Simulation summary

Q: What does SevenNet-l3i5+D3(BJ) (machine-learned potential) give for TiSiC<sub>2</sub> [P6<sub>3</sub>mc]?
A: The formation energy per atom is -0.11 eV per atom.

Q: What does PBE give for Li<sub>3</sub>As<sub>2</sub>SbO<sub>6</sub> [C2/m]?
A: The formation energy per atom is -1.21 eV per atom.

Task: estimate the SevenNet-l3i5 (machine-learned potential) result for Sr<sub>2</sub>H<sub>2</sub>ClBr [P4mm].
Answer: formation energy per atom -1.50 eV per atom

Q: What does PBEsol give for cubic perovskite strontium stannate (remark: doubtful: it includes the strain energy of another functional's geometry)?
A: The formation energy per atom is -2.30 eV per atom.

Task: estimate the r2SCAN+rVV10 result for WTaSe<sub>4</sub> [P2/m] (remark: doubtful: it includes the strain energy of another functional's geometry).
Answer: formation energy per atom -0.61 eV per atom

Q: What does MACE-MPA-0 (machine-learned potential) give for Al4P3As [Cm]?
A: The formation energy per atom is -0.60 eV per atom.

Task: estimate the RPBE result for KCaWNbO6 [F-43m] (remark: doubtful: it includes the strain energy of another functional's geometry).
Answer: formation energy per atom -2.26 eV per atom

Q: What does MACE-MPA-0 (machine-learned potential) give for MgMn6Ga6 [P6/mmm]?
A: The formation energy per atom is -0.14 eV per atom.

Q: What does PBEsol give for SrLi<sub>4</sub>CS [P-6m2]?
A: The formation energy per atom is -0.15 eV per atom.

Q: What does MACE-MPA-0 (machine-learned potential) give for dinickel silicide [P-62m]?
A: The formation energy per atom is -0.55 eV per atom.
Experimentally, Ni2Si (orthorhombic, Pnma) has a formation enthalpy of -34.1 kcal/mol, or -0.493 eV/atom (298 K).

Q: What does PBEsol give for Hf<sub>2</sub>GeSiO<sub>8</sub> [Pm]?
A: The formation energy per atom is -2.86 eV per atom.

Task: estimate the LDA result for an atomically thin sheet of ReMoSe<sub>4</sub> (remark: doubtful: it includes the strain energy of another functional's geometry).
Answer: formation energy per atom -0.40 eV per atom